Relaxed structures from a DFT study of these cases:
- a 2-atom Re cluster on Al(111)
- a single Re adatom on Al(111)
- a 3-atom Re cluster on Al(111)
- a 4-atom Re cluster on Al(111)
- a 5-atom Re cluster on Al(111)
- a 6-atom Re cluster on Al(111)

They can include metastable forms and reference structures, such as a clean host or a free molecule. Learned potentials proposed many of the starting structures, and made any amorphous part.

A slab (Al64Re, net moment 1.2 μB), relaxed in r2SCAN+rVV10 with the first 32 atoms held:
65
Lattice="11.284 0 0 5.642 9.7722 0 0 0 25.4" pbc="T T F"
Al 1.41 0.814 2
Al 4.232 0.814 2
Al 7.052 0.814 2
Al 9.874 0.814 2
Al 2.821 3.257 2
Al 5.642 3.257 2
Al 8.463 3.257 2
Al 11.284 3.257 2
Al 4.232 5.7 2
Al 7.052 5.7 2
Al 9.874 5.7 2
Al 12.694 5.7 2
Al 5.642 8.143 2
Al 8.463 8.143 2
Al 11.284 8.143 2
Al 14.105 8.143 2
Al 2.821 1.629 4.303
Al 5.642 1.629 4.303
Al 8.463 1.629 4.303
Al 11.284 1.629 4.303
Al 4.232 4.072 4.303
Al 7.052 4.072 4.303
Al 9.874 4.072 4.303
Al 12.694 4.072 4.303
Al 5.642 6.515 4.303
Al 8.463 6.515 4.303
Al 11.284 6.515 4.303
Al 14.105 6.515 4.303
Al 7.052 8.958 4.303
Al 9.874 8.958 4.303
Al 12.694 8.958 4.303
Al 15.516 8.958 4.303
Al 0.016 0.018 6.591
Al 8.473 0.005 6.568
Al 4.215 2.436 6.609
Al 7.087 2.428 6.553
Al 9.897 2.449 6.591
Al 1.442 2.462 6.622
Al 5.628 4.878 6.594
Al 8.422 4.875 6.637
Al 11.261 4.887 6.595
Al 14.091 4.876 6.61
Al 7.022 7.3 6.637
Al 9.839 7.31 6.6
Al 12.673 7.329 6.576
Al 15.52 7.366 6.554
Al 8.452 9.752 6.595
Al 11.272 9.754 6.576
Al 5.787 3.004 8.812
Al 4.085 5.953 8.818
Al 4.228 0.742 8.902
Al 7.098 0.735 8.877
Al 9.918 0.843 8.908
Al 1.485 0.89 8.936
Al 8.556 3.219 8.924
Al 11.385 3.286 8.936
Al 9.811 5.687 8.935
Al 12.63 5.732 8.901
Al 8.417 8.101 8.935
Al 11.245 8.12 8.905
Al 5.653 8.247 8.923
Al 14.06 8.224 8.879
Al 6.923 5.629 9.091
Al 3.08 3.408 9.208
Re 5.076 4.556 10.453

A slab (Al64Re, net moment 1.1 μB), relaxed in r2SCAN+rVV10 with the first 32 atoms held:
65
Lattice="11.284 0 0 5.642 9.7722 0 0 0 25.4" pbc="T T F"
Al 1.41 0.814 2
Al 4.232 0.814 2
Al 7.052 0.814 2
Al 9.874 0.814 2
Al 2.821 3.257 2
Al 5.642 3.257 2
Al 8.463 3.257 2
Al 11.284 3.257 2
Al 4.232 5.7 2
Al 7.052 5.7 2
Al 9.874 5.7 2
Al 12.694 5.7 2
Al 5.642 8.143 2
Al 8.463 8.143 2
Al 11.284 8.143 2
Al 14.105 8.143 2
Al 2.821 1.629 4.303
Al 5.642 1.629 4.303
Al 8.463 1.629 4.303
Al 11.284 1.629 4.303
Al 4.232 4.072 4.303
Al 7.052 4.072 4.303
Al 9.874 4.072 4.303
Al 12.694 4.072 4.303
Al 5.642 6.515 4.303
Al 8.463 6.515 4.303
Al 11.284 6.515 4.303
Al 14.105 6.515 4.303
Al 7.052 8.958 4.303
Al 9.874 8.958 4.303
Al 12.694 8.958 4.303
Al 15.516 8.958 4.303
Al 2.844 0.092 6.515
Al 6.984 7.264 6.515
Al 11.274 0.006 6.58
Al 4.258 2.426 6.627
Al 7.057 2.441 6.607
Al 9.867 2.458 6.585
Al 12.689 2.468 6.579
Al 2.853 4.868 6.586
Al 5.67 4.872 6.627
Al 11.297 4.904 6.603
Al 12.686 7.309 6.603
Al 15.491 7.322 6.579
Al 14.089 9.771 6.584
Al 8.467 4.914 6.673
Al 9.861 7.336 6.652
Al 11.261 9.755 6.673
Al 8.053 8.38 8.554
Al 7.041 0.791 8.929
Al 9.822 0.844 8.891
Al 1.312 0.932 8.905
Al 2.927 3.135 8.941
Al 8.478 3.279 8.929
Al 11.313 3.252 8.9
Al 12.901 5.581 8.904
Al 4.39 5.671 8.941
Al 14.124 8.121 8.899
Al 5.49 8.17 8.905
Al 5.693 3.229 8.965
Al 10.07 5.601 9.006
Al 11.468 8.024 9.007
Al 4.199 0.436 9.301
Al 7.364 5.918 9.301
Re 9.425 7.588 10.264

A slab (Al64Re), relaxed in r2SCAN+rVV10 with the first 32 atoms held:
65
Lattice="11.284 0 0 5.642 9.7722 0 0 0 25.4" pbc="T T F"
Al 1.41 0.814 2
Al 4.232 0.814 2
Al 7.052 0.814 2
Al 9.874 0.814 2
Al 2.821 3.257 2
Al 5.642 3.257 2
Al 8.463 3.257 2
Al 11.284 3.257 2
Al 4.232 5.7 2
Al 7.052 5.7 2
Al 9.874 5.7 2
Al 12.694 5.7 2
Al 5.642 8.143 2
Al 8.463 8.143 2
Al 11.284 8.143 2
Al 14.105 8.143 2
Al 2.821 1.629 4.303
Al 5.642 1.629 4.303
Al 8.463 1.629 4.303
Al 11.284 1.629 4.303
Al 4.232 4.072 4.303
Al 7.052 4.072 4.303
Al 9.874 4.072 4.303
Al 12.694 4.072 4.303
Al 5.642 6.515 4.303
Al 8.463 6.515 4.303
Al 11.284 6.515 4.303
Al 14.105 6.515 4.303
Al 7.052 8.958 4.303
Al 9.874 8.958 4.303
Al 12.694 8.958 4.303
Al 15.516 8.958 4.303
Al 0.055 0.08 6.442
Al 4.19 7.242 6.442
Al 1.424 2.434 6.609
Al 4.233 2.443 6.576
Al 7.058 2.437 6.574
Al 9.861 2.463 6.606
Al 2.836 4.88 6.609
Al 5.678 4.91 6.631
Al 11.297 4.879 6.577
Al 8.426 4.952 6.635
Al 9.798 7.329 6.635
Al 12.671 7.33 6.606
Al 8.46 9.729 6.631
Al 11.293 9.771 6.574
Al 14.143 9.75 6.704
Al 6.958 7.384 7.331
Al 16.147 8.593 8.48
Al 4.21 0.823 8.884
Al 6.969 0.863 8.92
Al 2.858 3.237 8.913
Al 11.393 3.162 8.913
Al 5.624 3.272 8.884
Al 8.459 3.267 8.867
Al 10.066 5.59 8.904
Al 12.832 5.654 8.913
Al 11.274 8.143 8.867
Al 1.343 0.41 9.096
Al 4.548 5.96 9.096
Al 9.711 1.08 9.185
Al 13.794 8.152 9.186
Al 7.272 5.465 9.305
Al 8.776 8.072 9.305
Re 6.478 7.661 9.899

A slab (Al64Re), relaxed in RPBE with the first 32 atoms held:
65
Lattice="11.4993 0 0 5.7497 9.9587 0 0 0 25.8846" pbc="T T F"
Al 1.437 0.83 2.038
Al 4.313 0.83 2.038
Al 7.187 0.83 2.038
Al 10.062 0.83 2.038
Al 2.875 3.319 2.038
Al 5.75 3.319 2.038
Al 8.624 3.319 2.038
Al 11.499 3.319 2.038
Al 4.313 5.809 2.038
Al 7.187 5.809 2.038
Al 10.062 5.809 2.038
Al 12.936 5.809 2.038
Al 5.75 8.298 2.038
Al 8.625 8.298 2.038
Al 11.499 8.298 2.038
Al 14.374 8.298 2.038
Al 2.875 1.66 4.385
Al 5.75 1.66 4.385
Al 8.625 1.66 4.385
Al 11.499 1.66 4.385
Al 4.313 4.15 4.385
Al 7.187 4.15 4.385
Al 10.062 4.15 4.385
Al 12.936 4.15 4.385
Al 5.75 6.639 4.385
Al 8.625 6.639 4.385
Al 11.499 6.639 4.385
Al 14.374 6.639 4.385
Al 7.187 9.129 4.385
Al 10.062 9.129 4.385
Al 12.936 9.129 4.385
Al 15.812 9.129 4.385
Al 0.018 0.02 6.687
Al 8.631 0.004 6.663
Al 1.474 2.511 6.714
Al 4.3 2.489 6.732
Al 7.214 2.478 6.665
Al 10.087 2.496 6.687
Al 5.732 4.97 6.712
Al 8.571 4.965 6.745
Al 11.478 4.979 6.696
Al 14.367 4.97 6.733
Al 7.148 7.43 6.746
Al 10.019 7.445 6.699
Al 12.911 7.469 6.67
Al 15.815 7.499 6.666
Al 8.613 9.941 6.695
Al 11.486 9.937 6.67
Al 7.238 0.742 9.007
Al 4.308 0.752 9.029
Al 10.115 0.86 9.042
Al 5.915 3.049 8.999
Al 12.867 5.846 9.03
Al 4.16 6.09 9
Al 11.448 8.271 9.03
Al 14.322 8.387 9.007
Al 1.53 0.924 9.067
Al 8.743 3.273 9.059
Al 11.627 3.352 9.067
Al 9.988 5.785 9.069
Al 8.568 8.246 9.069
Al 5.77 8.425 9.06
Al 7.024 5.715 9.267
Al 3.191 3.502 9.391
Re 5.171 4.645 10.613

A slab (Al64Re), relaxed in PBEsol with the first 32 atoms held:
65
Lattice="11.3542 0 0 5.6771 9.833 0 0 0 25.558" pbc="T T F"
Al 1.419 0.819 2.012
Al 4.258 0.819 2.012
Al 7.096 0.819 2.012
Al 9.935 0.819 2.012
Al 2.838 3.277 2.012
Al 5.677 3.277 2.012
Al 8.516 3.277 2.012
Al 11.354 3.277 2.012
Al 4.258 5.735 2.012
Al 7.096 5.735 2.012
Al 9.935 5.735 2.012
Al 12.773 5.735 2.012
Al 5.677 8.194 2.012
Al 8.516 8.194 2.012
Al 11.354 8.194 2.012
Al 14.193 8.194 2.012
Al 2.838 1.639 4.33
Al 5.677 1.639 4.33
Al 8.516 1.639 4.33
Al 11.354 1.639 4.33
Al 4.258 4.097 4.33
Al 7.096 4.097 4.33
Al 9.935 4.097 4.33
Al 12.773 4.097 4.33
Al 5.677 6.556 4.33
Al 8.516 6.556 4.33
Al 11.354 6.556 4.33
Al 14.193 6.556 4.33
Al 7.096 9.014 4.33
Al 9.935 9.014 4.33
Al 12.773 9.014 4.33
Al 15.613 9.014 4.33
Al 0.018 0.019 6.618
Al 8.524 0.005 6.593
Al 7.131 2.443 6.581
Al 1.453 2.478 6.649
Al 4.241 2.451 6.643
Al 9.96 2.465 6.618
Al 5.66 4.907 6.626
Al 11.331 4.918 6.623
Al 14.178 4.906 6.643
Al 9.898 7.353 6.627
Al 12.75 7.376 6.601
Al 15.616 7.412 6.582
Al 8.505 9.813 6.623
Al 11.343 9.813 6.601
Al 8.468 4.904 6.671
Al 7.061 7.34 6.671
Al 4.255 0.749 8.938
Al 7.148 0.738 8.914
Al 9.987 0.85 8.948
Al 5.831 3.017 8.855
Al 12.711 5.769 8.937
Al 4.109 6.001 8.858
Al 11.313 8.171 8.94
Al 14.148 8.28 8.914
Al 1.503 0.903 8.973
Al 8.617 3.237 8.967
Al 11.467 3.309 8.973
Al 9.871 5.718 8.971
Al 8.468 8.149 8.972
Al 5.693 8.304 8.966
Al 6.953 5.654 9.15
Al 3.127 3.445 9.275
Re 5.11 4.588 10.457

A slab (Al64Re2, net moment 1.9 μB), relaxed in r2SCAN+rVV10 with the first 32 atoms held:
66
Lattice="11.284 0 0 5.642 9.7722 0 0 0 25.4" pbc="T T F"
Al 1.41 0.814 2
Al 4.232 0.814 2
Al 7.052 0.814 2
Al 9.874 0.814 2
Al 2.821 3.257 2
Al 5.642 3.257 2
Al 8.463 3.257 2
Al 11.284 3.257 2
Al 4.232 5.7 2
Al 7.052 5.7 2
Al 9.874 5.7 2
Al 12.694 5.7 2
Al 5.642 8.143 2
Al 8.463 8.143 2
Al 11.284 8.143 2
Al 14.105 8.143 2
Al 2.821 1.629 4.303
Al 5.642 1.629 4.303
Al 8.463 1.629 4.303
Al 11.284 1.629 4.303
Al 4.232 4.072 4.303
Al 7.052 4.072 4.303
Al 9.874 4.072 4.303
Al 12.694 4.072 4.303
Al 5.642 6.515 4.303
Al 8.463 6.515 4.303
Al 11.284 6.515 4.303
Al 14.105 6.515 4.303
Al 7.052 8.958 4.303
Al 9.874 8.958 4.303
Al 12.694 8.958 4.303
Al 15.516 8.958 4.303
Al 6.964 2.41 6.453
Al 9.962 2.413 6.457
Al 1.447 2.425 6.558
Al 4.196 2.426 6.558
Al 5.66 4.929 6.626
Al 11.272 4.928 6.623
Al 14.107 4.913 6.573
Al 8.463 4.988 6.587
Al 7.042 7.334 6.625
Al 9.888 7.332 6.628
Al 12.707 7.376 6.622
Al 15.506 7.377 6.619
Al 8.465 9.742 6.597
Al 5.658 0.004 6.67
Al 11.267 0.007 6.667
Al 8.465 0.108 6.779
Al 8.457 3.144 8.41
Al 5.499 3.2 8.783
Al 11.43 3.203 8.783
Al 1.46 0.71 8.924
Al 4.183 0.708 8.928
Al 2.822 3.218 8.861
Al 4.212 5.711 8.91
Al 12.718 5.71 8.911
Al 8.461 7.93 8.955
Al 5.661 8.076 8.984
Al 11.267 8.071 8.987
Al 14.108 8.192 8.992
Al 6.978 0.836 9.303
Al 9.947 0.848 9.301
Al 7.017 5.455 9.332
Al 9.913 5.461 9.316
Re 7.283 3.107 10.533
Re 9.638 3.123 10.53

A slab (Al64Re2), relaxed in r2SCAN+rVV10 with the first 32 atoms held:
66
Lattice="11.284 0 0 5.642 9.7722 0 0 0 25.4" pbc="T T F"
Al 1.41 0.814 2
Al 4.232 0.814 2
Al 7.052 0.814 2
Al 9.874 0.814 2
Al 2.821 3.257 2
Al 5.642 3.257 2
Al 8.463 3.257 2
Al 11.284 3.257 2
Al 4.232 5.7 2
Al 7.052 5.7 2
Al 9.874 5.7 2
Al 12.694 5.7 2
Al 5.642 8.143 2
Al 8.463 8.143 2
Al 11.284 8.143 2
Al 14.105 8.143 2
Al 2.821 1.629 4.303
Al 5.642 1.629 4.303
Al 8.463 1.629 4.303
Al 11.284 1.629 4.303
Al 4.232 4.072 4.303
Al 7.052 4.072 4.303
Al 9.874 4.072 4.303
Al 12.694 4.072 4.303
Al 5.642 6.515 4.303
Al 8.463 6.515 4.303
Al 11.284 6.515 4.303
Al 14.105 6.515 4.303
Al 7.052 8.958 4.303
Al 9.874 8.958 4.303
Al 12.694 8.958 4.303
Al 15.516 8.958 4.303
Al 2.648 0.026 6.433
Al 5.809 0.005 6.443
Al 7.063 2.449 6.606
Al 9.878 2.422 6.575
Al 12.682 2.463 6.601
Al 2.857 4.821 6.606
Al 5.602 4.818 6.605
Al 8.485 4.886 6.572
Al 11.275 4.905 6.587
Al 4.24 7.326 6.583
Al 7.016 7.279 6.603
Al 12.762 7.266 6.605
Al 14.12 9.769 6.63
Al 16.917 9.766 6.624
Al 9.862 7.374 6.7
Al 4.232 2.271 7.038
Re 9.853 9.584 8.34
Al 7.056 5.638 8.84
Al 9.912 0.797 8.945
Al 8.471 3.135 8.874
Al 11.3 3.158 8.881
Al 9.887 5.464 8.945
Al 12.704 5.669 8.886
Al 4.233 5.851 8.892
Al 6.69 0.817 9.043
Al 5.677 8.2 8.951
Al 14.108 8.227 8.956
Al 1.743 0.839 9.053
Al 2.73 3.487 9.106
Al 5.751 3.475 9.14
Al 11.411 7.828 9.162
Al 8.393 7.723 9.351
Re 4.212 1.63 9.792
Al 9.262 9.401 11.122

A slab (Al64Re2, net moment 0.7 μB), relaxed in RPBE with the first 32 atoms held:
66
Lattice="11.4993 0 0 5.7497 9.9587 0 0 0 25.8846" pbc="T T F"
Al 1.437 0.83 2.038
Al 4.313 0.83 2.038
Al 7.187 0.83 2.038
Al 10.062 0.83 2.038
Al 2.875 3.319 2.038
Al 5.75 3.319 2.038
Al 8.624 3.319 2.038
Al 11.499 3.319 2.038
Al 4.313 5.809 2.038
Al 7.187 5.809 2.038
Al 10.062 5.809 2.038
Al 12.936 5.809 2.038
Al 5.75 8.298 2.038
Al 8.625 8.298 2.038
Al 11.499 8.298 2.038
Al 14.374 8.298 2.038
Al 2.875 1.66 4.385
Al 5.75 1.66 4.385
Al 8.625 1.66 4.385
Al 11.499 1.66 4.385
Al 4.313 4.15 4.385
Al 7.187 4.15 4.385
Al 10.062 4.15 4.385
Al 12.936 4.15 4.385
Al 5.75 6.639 4.385
Al 8.625 6.639 4.385
Al 11.499 6.639 4.385
Al 14.374 6.639 4.385
Al 7.187 9.129 4.385
Al 10.062 9.129 4.385
Al 12.936 9.129 4.385
Al 15.812 9.129 4.385
Al 7.091 2.454 6.57
Al 10.158 2.454 6.571
Al 1.477 2.475 6.668
Al 4.273 2.475 6.668
Al 5.774 5.026 6.741
Al 11.475 5.026 6.741
Al 14.374 5.012 6.675
Al 8.625 5.104 6.711
Al 7.17 7.477 6.731
Al 10.079 7.477 6.731
Al 12.947 7.526 6.731
Al 15.801 7.526 6.731
Al 8.625 9.93 6.703
Al 5.771 0.007 6.78
Al 11.478 0.007 6.78
Al 8.624 0.128 6.912
Al 8.623 3.221 8.549
Al 5.595 3.269 8.945
Al 11.656 3.269 8.945
Al 2.875 3.292 8.997
Al 1.487 0.718 9.076
Al 4.263 0.718 9.076
Al 4.293 5.828 9.053
Al 12.957 5.828 9.053
Al 8.624 8.063 9.099
Al 5.771 8.231 9.135
Al 11.477 8.231 9.135
Al 14.374 8.374 9.151
Al 7.109 0.873 9.508
Al 10.138 0.875 9.507
Al 7.145 5.555 9.539
Al 10.104 5.555 9.534
Re 7.439 3.182 10.7
Re 9.809 3.184 10.699

A slab (Al64Re2), relaxed in PBEsol with the first 32 atoms held:
66
Lattice="11.3542 0 0 5.6771 9.833 0 0 0 25.558" pbc="T T F"
Al 1.419 0.819 2.012
Al 4.258 0.819 2.012
Al 7.096 0.819 2.012
Al 9.935 0.819 2.012
Al 2.838 3.277 2.012
Al 5.677 3.277 2.012
Al 8.516 3.277 2.012
Al 11.354 3.277 2.012
Al 4.258 5.735 2.012
Al 7.096 5.735 2.012
Al 9.935 5.735 2.012
Al 12.773 5.735 2.012
Al 5.677 8.194 2.012
Al 8.516 8.194 2.012
Al 11.354 8.194 2.012
Al 14.193 8.194 2.012
Al 2.838 1.639 4.33
Al 5.677 1.639 4.33
Al 8.516 1.639 4.33
Al 11.354 1.639 4.33
Al 4.258 4.097 4.33
Al 7.096 4.097 4.33
Al 9.935 4.097 4.33
Al 12.773 4.097 4.33
Al 5.677 6.556 4.33
Al 8.516 6.556 4.33
Al 11.354 6.556 4.33
Al 14.193 6.556 4.33
Al 7.096 9.014 4.33
Al 9.935 9.014 4.33
Al 12.773 9.014 4.33
Al 15.613 9.014 4.33
Al 6.999 2.422 6.484
Al 10.032 2.423 6.485
Al 1.46 2.44 6.59
Al 4.217 2.44 6.59
Al 14.193 4.946 6.604
Al 8.516 5.038 6.619
Al 8.516 9.802 6.634
Al 5.697 0.004 6.709
Al 11.334 0.005 6.709
Al 5.696 4.963 6.659
Al 11.336 4.963 6.66
Al 7.079 7.383 6.662
Al 9.953 7.383 6.662
Al 12.785 7.427 6.659
Al 15.6 7.427 6.659
Al 8.515 0.12 6.829
Al 8.513 3.177 8.43
Al 5.531 3.225 8.826
Al 11.503 3.225 8.829
Al 2.839 3.245 8.902
Al 1.464 0.715 8.982
Al 4.214 0.715 8.982
Al 4.241 5.745 8.958
Al 12.791 5.746 8.959
Al 8.517 7.978 9.002
Al 5.696 8.125 9.036
Al 11.335 8.126 9.037
Al 14.193 8.255 9.05
Al 7.03 0.864 9.389
Al 10.002 0.861 9.385
Al 7.062 5.489 9.412
Al 9.966 5.484 9.409
Re 7.346 3.149 10.559
Re 9.682 3.14 10.556

A slab (Al64Re3, net moment 1.8 μB), relaxed in r2SCAN+rVV10 with the first 32 atoms held:
67
Lattice="11.284 0 0 5.642 9.7722 0 0 0 25.4" pbc="T T F"
Al 1.41 0.814 2
Al 4.232 0.814 2
Al 7.052 0.814 2
Al 9.874 0.814 2
Al 2.821 3.257 2
Al 5.642 3.257 2
Al 8.463 3.257 2
Al 11.284 3.257 2
Al 4.232 5.7 2
Al 7.052 5.7 2
Al 9.874 5.7 2
Al 12.694 5.7 2
Al 5.642 8.143 2
Al 8.463 8.143 2
Al 11.284 8.143 2
Al 14.105 8.143 2
Al 2.821 1.629 4.303
Al 5.642 1.629 4.303
Al 8.463 1.629 4.303
Al 11.284 1.629 4.303
Al 4.232 4.072 4.303
Al 7.052 4.072 4.303
Al 9.874 4.072 4.303
Al 12.694 4.072 4.303
Al 5.642 6.515 4.303
Al 8.463 6.515 4.303
Al 11.284 6.515 4.303
Al 14.105 6.515 4.303
Al 7.052 8.958 4.303
Al 9.874 8.958 4.303
Al 12.694 8.958 4.303
Al 15.516 8.958 4.303
Al 2.802 0.053 6.526
Al 7.015 7.286 6.526
Al 9.929 7.319 6.524
Al 0.02 0.022 6.622
Al 1.425 2.424 6.625
Al 9.883 2.441 6.597
Al 4.244 2.491 6.575
Al 7.049 2.453 6.597
Al 2.821 4.886 6.588
Al 5.652 4.909 6.625
Al 8.434 4.893 6.619
Al 11.32 4.853 6.576
Al 12.67 7.327 6.626
Al 15.467 7.316 6.577
Al 11.293 9.744 6.62
Al 14.098 9.766 6.597
Al 8.464 8.14 8.583
Al 4.308 0.96 8.785
Al 9.959 5.564 8.785
Al 5.478 8.136 8.789
Al 7.05 0.826 8.934
Al 9.866 0.806 8.933
Al 11.34 3.149 8.925
Al 2.827 3.267 8.935
Al 8.474 3.255 8.931
Al 5.708 3.362 8.927
Al 4.22 5.7 8.937
Al 12.698 5.692 8.938
Al 13.982 8.149 8.928
Al 1.425 0.716 9.428
Al 7.134 5.758 9.438
Al 11.194 8.187 9.432
Re 9.214 6.95 10.7
Re 7.058 8.096 10.699
Re 9.127 9.386 10.697

A slab (Al64Re3, net moment 2.2 μB), relaxed in r2SCAN+rVV10 with the first 32 atoms held:
67
Lattice="11.284 0 0 5.642 9.7722 0 0 0 25.4" pbc="T T F"
Al 1.41 0.814 2
Al 4.232 0.814 2
Al 7.052 0.814 2
Al 9.874 0.814 2
Al 2.821 3.257 2
Al 5.642 3.257 2
Al 8.463 3.257 2
Al 11.284 3.257 2
Al 4.232 5.7 2
Al 7.052 5.7 2
Al 9.874 5.7 2
Al 12.694 5.7 2
Al 5.642 8.143 2
Al 8.463 8.143 2
Al 11.284 8.143 2
Al 14.105 8.143 2
Al 2.821 1.629 4.303
Al 5.642 1.629 4.303
Al 8.463 1.629 4.303
Al 11.284 1.629 4.303
Al 4.232 4.072 4.303
Al 7.052 4.072 4.303
Al 9.874 4.072 4.303
Al 12.694 4.072 4.303
Al 5.642 6.515 4.303
Al 8.463 6.515 4.303
Al 11.284 6.515 4.303
Al 14.105 6.515 4.303
Al 7.052 8.958 4.303
Al 9.874 8.958 4.303
Al 12.694 8.958 4.303
Al 15.516 8.958 4.303
Al 11.282 4.927 6.535
Al 5.711 9.68 6.525
Al 14.091 9.765 6.544
Al 2.798 0.006 6.615
Al 5.627 0.006 6.61
Al 12.671 2.406 6.593
Al 4.187 2.469 6.584
Al 9.864 2.536 6.581
Al 5.625 4.89 6.571
Al 8.426 4.882 6.56
Al 14.099 4.908 6.574
Al 7.078 7.291 6.561
Al 9.878 7.314 6.587
Al 12.729 7.346 6.647
Al 15.51 7.343 6.62
Al 7.071 2.468 6.655
Al 10.005 0.796 8.554
Re 11.338 3.346 8.649
Al 4.131 0.804 8.92
Al 6.878 0.848 8.91
Al 2.701 3.275 8.904
Al 5.538 3.257 8.907
Al 7.122 5.515 8.907
Al 9.912 5.57 8.872
Al 4.161 5.708 8.909
Al 12.651 5.678 8.913
Al 5.792 7.923 8.863
Al 8.53 8.068 8.906
Al 11.27 8.105 8.921
Al 1.368 0.835 9.086
Al 8.6 3.082 9.206
Al 14.135 8.275 9.261
Re 8.732 0.844 10.627
Re 10.774 2.081 10.657
Al 16.541 9.312 10.989

A slab (Al64Re3, net moment 1.2 μB), relaxed in RPBE with the first 32 atoms held:
67
Lattice="11.4993 0 0 5.7497 9.9587 0 0 0 25.8846" pbc="T T F"
Al 1.437 0.83 2.038
Al 4.313 0.83 2.038
Al 7.187 0.83 2.038
Al 10.062 0.83 2.038
Al 2.875 3.319 2.038
Al 5.75 3.319 2.038
Al 8.624 3.319 2.038
Al 11.499 3.319 2.038
Al 4.313 5.809 2.038
Al 7.187 5.809 2.038
Al 10.062 5.809 2.038
Al 12.936 5.809 2.038
Al 5.75 8.298 2.038
Al 8.625 8.298 2.038
Al 11.499 8.298 2.038
Al 14.374 8.298 2.038
Al 2.875 1.66 4.385
Al 5.75 1.66 4.385
Al 8.625 1.66 4.385
Al 11.499 1.66 4.385
Al 4.313 4.15 4.385
Al 7.187 4.15 4.385
Al 10.062 4.15 4.385
Al 12.936 4.15 4.385
Al 5.75 6.639 4.385
Al 8.625 6.639 4.385
Al 11.499 6.639 4.385
Al 14.374 6.639 4.385
Al 7.187 9.129 4.385
Al 10.062 9.129 4.385
Al 12.936 9.129 4.385
Al 15.812 9.129 4.385
Al 2.85 0.062 6.645
Al 7.146 7.417 6.646
Al 10.128 7.46 6.646
Al 0.024 0.015 6.739
Al 1.447 2.473 6.722
Al 4.322 2.537 6.688
Al 7.187 2.506 6.7
Al 10.076 2.482 6.7
Al 11.535 4.947 6.688
Al 2.875 4.979 6.686
Al 5.76 4.996 6.722
Al 8.6 4.994 6.739
Al 12.917 7.47 6.722
Al 15.766 7.455 6.688
Al 11.499 9.931 6.739
Al 14.36 9.95 6.7
Al 8.624 8.3 8.738
Al 4.395 0.991 8.962
Al 10.159 5.658 8.962
Al 5.569 8.29 8.961
Al 10.047 0.814 9.069
Al 7.181 0.852 9.069
Al 11.566 3.192 9.069
Al 2.876 3.332 9.071
Al 8.646 3.315 9.068
Al 5.827 3.441 9.069
Al 4.301 5.804 9.071
Al 12.946 5.803 9.07
Al 14.23 8.305 9.069
Al 1.429 0.732 9.645
Al 7.276 5.852 9.643
Al 11.418 8.355 9.644
Re 9.384 7.097 10.877
Re 7.202 8.24 10.878
Re 9.283 9.56 10.877

A slab (Al64Re3, net moment 0.8 μB), relaxed in PBEsol with the first 32 atoms held:
67
Lattice="11.3542 0 0 5.6771 9.833 0 0 0 25.558" pbc="T T F"
Al 1.419 0.819 2.012
Al 4.258 0.819 2.012
Al 7.096 0.819 2.012
Al 9.935 0.819 2.012
Al 2.838 3.277 2.012
Al 5.677 3.277 2.012
Al 8.516 3.277 2.012
Al 11.354 3.277 2.012
Al 4.258 5.735 2.012
Al 7.096 5.735 2.012
Al 9.935 5.735 2.012
Al 12.773 5.735 2.012
Al 5.677 8.194 2.012
Al 8.516 8.194 2.012
Al 11.354 8.194 2.012
Al 14.193 8.194 2.012
Al 2.838 1.639 4.33
Al 5.677 1.639 4.33
Al 8.516 1.639 4.33
Al 11.354 1.639 4.33
Al 4.258 4.097 4.33
Al 7.096 4.097 4.33
Al 9.935 4.097 4.33
Al 12.773 4.097 4.33
Al 5.677 6.556 4.33
Al 8.516 6.556 4.33
Al 11.354 6.556 4.33
Al 14.193 6.556 4.33
Al 7.096 9.014 4.33
Al 9.935 9.014 4.33
Al 12.773 9.014 4.33
Al 15.613 9.014 4.33
Al 2.818 0.059 6.556
Al 4.27 2.51 6.606
Al 7.094 2.47 6.628
Al 9.946 2.454 6.627
Al 2.839 4.917 6.618
Al 11.393 4.881 6.607
Al 7.055 7.328 6.556
Al 9.996 7.363 6.555
Al 15.561 7.36 6.607
Al 14.184 9.826 6.627
Al 0.021 0.021 6.654
Al 1.432 2.44 6.655
Al 5.687 4.937 6.655
Al 8.487 4.925 6.653
Al 12.751 7.373 6.656
Al 11.362 9.805 6.654
Al 8.516 8.192 8.613
Al 4.337 0.97 8.829
Al 10.024 5.593 8.829
Al 5.507 8.187 8.831
Al 7.092 0.834 8.975
Al 9.926 0.808 8.975
Al 11.414 3.163 8.971
Al 2.844 3.287 8.978
Al 8.53 3.276 8.974
Al 5.747 3.388 8.972
Al 4.247 5.736 8.979
Al 12.778 5.727 8.98
Al 14.063 8.2 8.972
Al 1.429 0.721 9.492
Al 7.178 5.791 9.499
Al 11.267 8.238 9.494
Re 9.261 7.001 10.721
Re 7.113 8.149 10.72
Re 9.18 9.434 10.72
